Formula & Space group & Method & Remark & Result \\
\hline
AlGa6P3As4 & #44 & r2SCAN & - & heat of formation -0.50 eV atom⁻¹ \\
LaAlTiO5 & C2/c & PBEsol & doubtful & harmonic average of the effective mass of holes over crystal directions 3.339 m_0 \\